At the PBE0-D3(BJ) level, the gas-phase reaction Co(dmap)2 → Co(dmap) + dmap (dmap: 1-dimethylamino-2-propoxo) shows a Co-O bond length to the leaving ligand in the reactant of 1.820 Å, a Co-N bond length to the leaving ligand in the reactant of 1.969 Å, a total Wiberg-Mayer bond order to the leaving ligand of 0.87, a q_Bader(leaving ligand) in the reactant of -0.53 e and a ΔE_elec for dissociation into unrelaxed fragments of 517 kJ mol⁻¹.